We ran transition-state theory on HSE06-D3(BJ)//r2SCAN+rVV10 with a ωB97M-V cluster correction on the reaction SiF4(g) → SiF3* + F* (dissociative adsorption) at the two atoms of one dimer (bare Si and bare Si) on otherwise hydrogen-covered, 2×1-reconstructed (001) surface of silicon (2.36 nm² supercell) (remark: r2SCAN+rVV10 missed its lab check on barriers) and found that its log10 of the rate of crossing the barrier in s⁻¹ (from the gas at 1 Torr, per free site, 400 °C) is 1.9, its log10 of the rate of crossing the barrier in s⁻¹ (from the gas at 1 Torr, per free site, 600 °C) is 2.0, its log10 of the rate of crossing the barrier in s⁻¹ (from the gas at 1 Torr, per free site, 800 °C) is 2.2, its log10 of the rate of crossing the barrier in s⁻¹ (from the gas at 1 Torr, per free site, 1000 °C) is 2.3, its log10 of the rate constant of crossing the barrier in s⁻¹ (from the adsorbed state, 400 °C) is 10.1 and its log10 of the rate constant of crossing the barrier in s⁻¹ (from the adsorbed state, 600 °C) is 10.5.
We ran transition-state theory on rev-vdW-DF2//r2SCAN+rVV10 on the reaction N-AlMe2* + NH3 → N-AlMe(NH2)* + CH4 (co-reactant's ligand exchange; following N-H* + AlMe3 → N-AlMe2* + CH4; the grafted Al is bonded to one N and two NH2 of the surface) on β-Si3N4(0001) with 6.0 surface NH2 and 6.0 surface NH species per square nanometre (1.50 nm² surface cell) (remark: r2SCAN+rVV10 missed its lab check on barriers) and found that its log10 of the rate of crossing the barrier in s⁻¹ (from the gas at 1 Torr, per free site, 100 °C) is -14.8, its log10 of the rate of crossing the barrier in s⁻¹ (from the gas at 1 Torr, per free site, 200 °C) is -11.2, its log10 of the rate of crossing the barrier in s⁻¹ (from the gas at 1 Torr, per free site, 300 °C) is -8.9, its log10 of the rate of crossing the barrier in s⁻¹ (from the gas at 1 Torr, per free site, 400 °C) is -7.2, its log10 of the rate constant of crossing the barrier in s⁻¹ (from the adsorbed state, 100 °C) is -8.8 and its log10 of the rate constant of crossing the barrier in s⁻¹ (from the adsorbed state, 200 °C) is -4.4.
When the etch step (*O)2SiF2 + H2S(g) → (*O)SiF2(SH) + *OH (H2S breaking the Si-O back bond) on low-quartz SiO2 (0001) surface covered with geminal silanols at 9.7 OH groups per nm² (1.44 nm² surface cell) is calculated with transition-state theory on rev-vdW-DF2//r2SCAN+rVV10 (remark: r2SCAN+rVV10 missed its lab check on barriers; a higher saddle may lie on the way), the log10 of the rate of crossing the barrier in s⁻¹ (from the gas at 1 Torr, per free site, 25 °C) is -23.0, the log10 of the rate of crossing the barrier in s⁻¹ (from the gas at 1 Torr, per free site, 250 °C) is -12.6, the log10 of the rate of crossing the barrier in s⁻¹ (from the gas at 1 Torr, per free site, 600 °C) is -6.8, the log10 of the rate constant of crossing the barrier in s⁻¹ (from the adsorbed state, 25 °C) is -20.2, the log10 of the rate constant of crossing the barrier in s⁻¹ (from the adsorbed state, 250 °C) is -6.7 and the log10 of the rate constant of crossing the barrier in s⁻¹ (from the adsorbed state, 600 °C) is 0.5.
We ran transition-state theory on ωB97M-V//r2SCAN+rVV10 with a CCSD(T) cluster correction on the reaction PH3(g) + H* → PH2* + H2(g) (exchange with a surface group; the two bonds swap partners) at a surface Ge atom on H-passivated Ge(001)-(2×1) (2.56 nm² surface cell) (remark: not checked against measurements) and found that its log10 of the rate of crossing the barrier in s⁻¹ (from the gas at 1 Torr, per free site, 300 °C) is -16.8, its log10 of the rate of crossing the barrier in s⁻¹ (from the gas at 1 Torr, per free site, 400 °C) is -13.8, its log10 of the rate of crossing the barrier in s⁻¹ (from the gas at 1 Torr, per free site, 500 °C) is -11.5, its log10 of the rate constant of crossing the barrier in s⁻¹ (from the adsorbed state, 300 °C) is -9.7, its log10 of the rate constant of crossing the barrier in s⁻¹ (from the adsorbed state, 400 °C) is -6.4 and its log10 of the rate constant of crossing the barrier in s⁻¹ (from the adsorbed state, 500 °C) is -4.0.
We ran transition-state theory on RPBE//r2SCAN+rVV10 on the reaction SiCl4(g) → SiCl3* + Cl* (dissociative adsorption) at the two atoms of one dimer (bare Ge and bare Ge) on otherwise hydrogen-terminated Si(001) 2x1 surface (2.36 nm² surface cell) (remark: r2SCAN+rVV10 missed its lab check on barriers) and found that its log10 of the rate of crossing the barrier in s⁻¹ (from the gas at 1 Torr, per free site, 400 °C) is -6.0, its log10 of the rate of crossing the barrier in s⁻¹ (from the gas at 1 Torr, per free site, 600 °C) is -4.2, its log10 of the rate of crossing the barrier in s⁻¹ (from the gas at 1 Torr, per free site, 800 °C) is -3.1 and its log10 of the rate of crossing the barrier in s⁻¹ (from the gas at 1 Torr, per free site, 1000 °C) is -2.2.
We ran transition-state theory on r2SCAN+rVV10 on the reaction CH3Cl(g) → CH3* + Cl* (dissociative adsorption; CH3 goes to the C atom and Cl to the Si atom) at an atom of a step's edge and a top atom bonded to it (bare C and bare Si) on otherwise H-passivated 4H-SiC(0001) surface with bilayer-high steps (2.62 nm² surface cell) (remark: this method missed its lab check on barriers) and found that its log10 of the rate of crossing the barrier in s⁻¹ (from the gas at 1 Torr, per free site, 1100 °C) is 3.8, its log10 of the rate of crossing the barrier in s⁻¹ (from the gas at 1 Torr, per free site, 1350 °C) is 3.9, its log10 of the rate of crossing the barrier in s⁻¹ (from the gas at 1 Torr, per free site, 1600 °C) is 4.0, its log10 of the rate constant of crossing the barrier in s⁻¹ (from the adsorbed state, 1100 °C) is 11.4, its log10 of the rate constant of crossing the barrier in s⁻¹ (from the adsorbed state, 1350 °C) is 11.8 and its log10 of the rate constant of crossing the barrier in s⁻¹ (from the adsorbed state, 1600 °C) is 12.1.